Simulation summary

According to PBEsol on HSE06 geometries, the Ga-H pair (Ga_{Si}–H_{i}) in zinc-blende SiGe in F-43m, no. 216 (an ordered alloy, charge -1, spin 1/2, about Cs symmetry, nucleus: Ga with 4 Ge at 2.40 to 2.41 Å, part of the defect, 4.36 Å from the atom with the most spin) (remark: this charge is never the stable one; probably depends on the cell's size) has a net spin on the atom (in its Voronoi cell) of 0.007 electrons.
At the r2SCAN molecular dynamics level, the recoil ejection of H2O from the surface of clean amorphous HfO2 after addition of HBr at 5.0 nm⁻² (kick along the outward normal to the group H2O as a whole, which has 1 O-Hf bond to the surface and whose O lies 3.60 Å below the highest atom, 1.19 nm² cell at 0 K, one trajectory after a recoil of 4.162 eV) (remark: may be off, as the trajectory didn't conserve energy well; a learned potential made the glass) shows a greatest force pulling the H2O back of 2.89 eV/Å, a rise of the H2O at the greatest force of 1.05 Å, an angle of its flight from the normal (as the H2O comes clear) of 35 degrees, a kinetic energy of its lateral motion (as the H2O comes clear) of 0.13 eV, a kinetic energy of its rotation and vibration (as the H2O comes clear) of 0.10 eV and a kinetic energy of the slab (as the H2O comes clear) of 1.12 eV.
At the HSE06 level, O on N's site next to interstitial O in β-Si3N4 in P63/m (on the N site with 3 Si neighbours at a mean 1.73 Å, net spin 1 μB at charge 0 and 0 μB at charge -1) (remark: from an extrapolated curve; such barriers missed their lab check, and real ones can be far lower) shows a Marcus capture barrier (electron capture at charge 0) of 1.59 eV, a classical capture barrier from the configuration-coordinate curves (hole capture at charge -1) of 0.01 eV and a Marcus capture barrier (hole capture at charge -1) of 0.00 eV.
According to RPBE-D3//r2SCAN+rVV10, dicobalt hexacarbonyl tert-butylacetylene adsorbed on chlorinated rutile TiO2(110), with 2.6 terminal Cl and 2.6 bridging Cl per nm² (coverage 0.44 per nm², intact) (remark: not checked against measurements; depends on the slab's thickness) has an adsorption energy (negative if bound) of -0.78 eV.
According to rev-vdW-DF2, the band of the torsion of NH2 bonded to Al (mixed with the wag of NH2 bonded to Al; rock of NH2 bonded to Al; one mode per cell) at the reacting site before the step N-H* + HfCl4 → N-HfCl3* + HCl on (10-10) face of AlN whose topmost Al atoms each carry one NH2 and whose topmost N atoms each carry one H (0.9 nm² cell) (remark: not checked against measurements; less sure, as it couples to atoms that were held) has an infrared intensity (per cell, field normal to the surface) of 18 km/mol.
At the HISS level, the N-H pair (N_{As}–H_{i}) in zinc-blende GaAs (net spin 1 μB at charge 0 and 0 μB at charge -1, in a metastable form at charge 0) shows a mass-weighted displacement ΔQ between the charge states (0/-1) of 11.47 amu^½ Å and a largest displacement of an atom between the charge states (0/-1) of 1.18 Å.
According to r2SCAN, cubic BN (F-43m) containing 2.7×10²¹ cm⁻³ substitutional Be on B sites (3.12% site fraction) (periodic array of neutral dopants, at the undoped r2SCAN lattice, no spin-orbit coupling) (remark: the same calculation in HSE06 missed its lab check) has an optical effective mass (undoped host with as many holes in rigid bands) of 0.725 m_e and a unscreened plasma energy (undoped host with as many holes in rigid bands) of 2.25 eV.
According to PBE0-D3(BJ)/SMD//B3LYP-D4 with no outer waters, the aqueous-phase conversion of [Ge(OH)5]⁻ to [Ge(C9H6NO)(OH)4]⁻ by C9H7NO with release of H2O (ligand, in any protonation state: 8-hydroxyquinolinate) (remark: not checked against measurements, and ωB97M-V/SMD's mean absolute error on binding constants is 9.3 log units) has a log10 of the equilibrium constant at 25 °C of 2.6.
According to transition-state theory with Eckart tunneling on r2SCAN-D4//ωB97X-D3(BJ), the gas-phase ligand-exchange reaction RuOF4 + Al(CH3)2Cl → RuOClF3 + Al(CH3)2F (remark: not checked against measurements; overstated, as the saddle lies below the reactants) has a log10 of the rate constant in cm³ molecule⁻¹ s⁻¹ (100 °C, high-pressure limit) of -9.6, a log10 of the rate constant in cm³ molecule⁻¹ s⁻¹ (200 °C, high-pressure limit) of -9.7, a log10 of the rate constant in cm³ molecule⁻¹ s⁻¹ (300 °C, high-pressure limit) of -10.3 and a log10 of the rate constant in cm³ molecule⁻¹ s⁻¹ (400 °C, high-pressure limit) of -10.9.
According to RPBE on r2SCAN geometries, Re migration by the interstitial mechanism in Ti3SiC2 in P63/mmc (remark: not checked against measurements) has a migration barrier (within the (001) plane) of 1.23 eV, a upper bound on the migration barrier (in all three dimensions) of 8.23 eV and a solution energy at the highest saddle (against bulk Re) of 2.95 eV.
At the r2SCAN level, interstitial Si in CuAu-ordered GaAlAs2 in P-4m2 (an ordered alloy) shows a distance from the Si atom to its nearest neighbour, Ga (charge -1) of 2.30 Å and a distance from the Si atom to its nearest neighbour, Ga (charge -2) of 2.27 Å.
According to RPBE//rev-vdW-DF2, the reaction Ir(hfac)(CO)2(g) + 1/2 SiH(CH3)3(g) → Ir(s) + 1/2 Si(CH3)3(OC(CF3)(CHC(CF3)(O)))(g) + 1/2 Hhfac(g) + 2 CO(g) (Hhfac: hexafluoroacetylacetone (enol), hfac: hexafluoroacetylacetonate) (remark: this method missed its lab check, putting depositions too far uphill) has an electronic reaction energy of 1.08 eV, a reaction free energy with each gas at 1 bar (200 °C) of -0.11 eV, a reaction free energy with each gas at 1 bar (300 °C) of -0.34 eV and a reaction free energy with each gas at 1 bar (400 °C) of -0.57 eV.